DFT results

an O vacancy holding one H in amorphous InGaZnO4 by HISS (remark: a learned potential made the glass; not checked against measurements; leaves out levels buried in the valence band; some of its traps are shallow in r2SCAN, and may ionise in a larger cell) -> site-to-site standard deviation of the filled Kohn-Sham defect level, q = -1 0.52 eV
oxygen vacancy in amorphous indium–gallium oxide (In:Ga atomic ratio 3:1) by DD-PBE0 (remark: a learned potential made the glass; may be too deep; leaves out levels buried in the valence band; some of its traps are shallow in r2SCAN, and may ionise in a larger cell) -> site-to-site standard deviation of the filled Kohn-Sham defect level, q = 0 0.36 eV
H-occupied O vacancy in amorphous In-Ga oxide with In:Ga = 1:2 by HSE06 (remark: a learned potential made the glass; not checked against measurements; leaves out levels buried in the valence band; some of its traps are shallow in r2SCAN, and may ionise in a larger cell) -> site-to-site standard deviation of the filled Kohn-Sham defect level, q = -1 0.28 eV
H_i defect in amorphous In-Ga-Zn oxide, cation ratio In:Ga:Zn = 10:1:1 by DD-PBE0 (remark: a learned potential made the glass; not checked against measurements; leaves out levels buried in the valence band; some of its traps are shallow in r2SCAN, and may ionise in a larger cell) -> standard deviation over sites of the filled Kohn-Sham defect level (charge -1, as a hydroxyl beside two trapped electrons) 0.40 eV
H_i defect in amorphous In-Ga-Zn oxide, cation ratio In:Ga:Zn = 5:1:3 by HISS (remark: a learned potential made the glass; not checked against measurements; leaves out levels buried in the valence band; some of its traps are shallow in r2SCAN, and may ionise in a larger cell) -> standard deviation over sites of the filled Kohn-Sham defect level (charge -1, as a hydroxyl beside two trapped electrons) 0.44 eV
interstitial H in amorphous Ga-Zn oxide (Ga:Zn = 1:2) by DD-PBE0 (remark: a learned potential made the glass; not checked against measurements; leaves out levels buried in the valence band; some of its traps are shallow in r2SCAN, and may ionise in a larger cell) -> standard deviation over sites of the filled Kohn-Sham defect level (charge -1, as a hydroxyl beside two trapped electrons) 0.47 eV
O vacancy in amorphous In–Ga–Zn–O with a cation ratio In:Ga:Zn of 3:1:1 by r²SCAN (remark: a learned potential made the glass; probably too shallow; leaves out levels buried in the valence band; some of its traps are shallow in r2SCAN, and may ionise in a larger cell) -> site-to-site standard deviation of the filled Kohn-Sham defect level, q = 0 0.32 eV
interstitial H in amorphous In-Zn oxide (In:Zn = 1:3) by DD-PBE0 (remark: a learned potential made the glass; not checked against measurements; leaves out levels buried in the valence band; some of its traps are shallow in r2SCAN, and may ionise in a larger cell) -> standard deviation over sites of the filled Kohn-Sham defect level (charge -1, as a hydroxyl beside two trapped electrons) 0.41 eV
an O vacancy holding one H in amorphous In-Ga oxide (In:Ga = 2:1) by HSE06 (relaxed in HSE06) (remark: a learned potential made the glass; not checked against measurements; leaves out levels buried in the valence band; some of its traps are shallow in r2SCAN, and may ionise in a larger cell) -> site-to-site standard deviation of the filled Kohn-Sham defect level, q = -1 0.32 eV
interstitial hydrogen in amorphous indium zinc oxide (In:Zn = 1:2) by HSE06 (remark: a learned potential made the glass; not checked against measurements; leaves out levels buried in the valence band; some of its traps are shallow in r2SCAN, and may ionise in a larger cell) -> standard deviation over sites of the filled Kohn-Sham defect level (charge -1, as a hydroxyl beside two trapped electrons) 0.43 eV
an O vacancy holding one H in amorphous In-Ga-Zn oxide (In:Ga:Zn = 4:2:3) by HSE06 (relaxed in HSE06) (remark: a learned potential made the glass; not checked against measurements; leaves out levels buried in the valence band; some of its traps are shallow in r2SCAN, and may ionise in a larger cell) -> site-to-site standard deviation of the filled Kohn-Sham defect level, q = -1 0.25 eV
interstitial hydrogen in amorphous indium zinc oxide (In:Zn = 1:5) by HSE06 (remark: a learned potential made the glass; not checked against measurements; leaves out levels buried in the valence band; some of its traps are shallow in r2SCAN, and may ionise in a larger cell) -> standard deviation over sites of the filled Kohn-Sham defect level (charge -1, as a hydroxyl beside two trapped electrons) 0.37 eV